| Crystal | Space group | Case | Method | Result |
|---|---|---|---|---|
| InAlO3 | C2/m | - | rVV10 | frequency of the lowest Γ-point optical mode (negative values denote imaginary frequencies) 96.45 cm^-1 |
| SrMgYWO6 | Cm | - | MACE-MPA-0 (machine-learned potential) | frequency of the lowest Γ-point optical mode (negative values denote imaginary frequencies) 99.69 cm^-1 |
| Mg2WRh3 | P4/mmm | - | MACE-MPA-0 (machine-learned potential) | frequency of the lowest Γ-point optical mode (negative values denote imaginary frequencies) 74.71 cm^-1 |
| YScSe2O6F2 | Pm | - | SevenNet-0 (machine-learned potential) | frequency of the lowest Γ-point optical mode (negative values denote imaginary frequencies) 55.07 cm^-1 |
| SrMg3SnN4 | Cm | - | DFT (PBEsol) | frequency of the lowest Γ-point optical mode (negative values denote imaginary frequencies) 57.71 cm^-1 |
| ordered Mg0.5Zn0.5S0.25Se0.75 | P3m1 | - | PET-OMAD-S (machine-learned potential) | frequency of the lowest Γ-point optical mode (negative values denote imaginary frequencies) 34.65 cm^-1 |
| Sc2CS | R3m | under biaxial strain of +1% in the (0001) plane | SevenNet-0 (machine-learned potential) | frequency of the lowest Γ-point optical mode (negative values denote imaginary frequencies) 173.9 cm^-1 |
| YLuPSbO8 | I-4m2 | - | SevenNet-0+D3(BJ) (machine-learned potential) | frequency of the lowest Γ-point optical mode (negative values denote imaginary frequencies) 75.78 cm^-1 |
| Sc2TiN3 | Immm | lattice fixed to that of Sc2ZrN3 | HSE06 hybrid DFT | frequency of the lowest Γ-point optical mode (negative values denote imaginary frequencies) 124.1 cm^-1 |
| CoNi2IrAl4 | Pmmm | - | SevenNet-l3i5 (machine-learned potential) | frequency of the lowest Γ-point optical mode (negative values denote imaginary frequencies) 99.95 cm^-1 |
| ordered Cd0.2Zn0.8Se0.8Te0.2 | R3m | under biaxial strain of +0.8% in the (11-20) plane | DFT (PBEsol) | frequency of the lowest Γ-point optical mode (negative values denote imaginary frequencies) 25.36 cm^-1 |
| In2Ga5P3As4 | R3m | - | PET-OMat-S (machine-learned potential) | frequency of the lowest Γ-point optical mode (negative values denote imaginary frequencies) 32.72 cm^-1 |
| A15 Ta3Au | - | - | HSE12 | frequency of the lowest Γ-point optical mode (negative values denote imaginary frequencies) 80.26 cm^-1 |
| Nb11Os | Immm | at p = 6 GPa | MACE-MPA-0 (machine-learned potential) | frequency of the lowest Γ-point optical mode (negative values denote imaginary frequencies) 115.8 cm^-1 |
| VZn2Ga | P4/mmm | - | r2SCAN meta-GGA | frequency of the lowest Γ-point optical mode (negative values denote imaginary frequencies) 159.6 cm^-1; phonon-induced electrical resistivity parallel to the basal plane at 300 K 8.376 μΩ cm; phonon contribution to the c-axis resistivity at 300 K 8.996 μΩ cm; electron-phonon coupling constant λ 0.109; electronic mean free path ℓ at 300 K 20.65 nm |
| LiRh2Mg | Fm-3m | - | GAM | frequency of the lowest Γ-point optical mode (negative values denote imaginary frequencies) 138.4 cm^-1 |